Simulation summary

Within r²SCAN, YSc2InN4 [P4/mmm] is found to have a formation energy per atom of -1.53 eV/atom.
Ge7S2Se5 [Immm] was studied in GGA-PBE, where its formation energy per atom equals -0.20 eV/atom.
Within GGA-PBEsol, monoclinic wolframite ScNbO4 is found to have a formation energy per atom of -3.20 eV/atom.
TiSnSi2O8 [P3] (P3 order with 88% unlike pairs) was studied in MACE-MPA-0 (machine-learned potential), where its formation energy per atom equals -2.63 eV/atom.
PbSiAs2 [R3m] was studied in vdW-DF (remark: doubtful: it includes the strain energy of another functional's geometry), where its formation energy per atom equals 0.13 eV/atom.
NiAs-type SnCu [P63/mmc] was studied in GGA-PBE, where its formation energy per atom equals -0.02 eV/atom.
Li4Tl2CTe [R-3m] was studied in GGA-PBE, where its formation energy per atom equals 0.14 eV/atom.
Within TPSS, HfSnO4 [P4/mmm] (remark: doubtful: it includes the strain energy of another functional's geometry) is found to have a formation energy per atom of -2.54 eV/atom.